AuCu (B₂) with the Cu-richness parameter set to 0 | VASP (PBEsol) | ⟨Φ⟩ 5.14 eV | spread in work function 22 meV | average surface stress f -1.60 N/m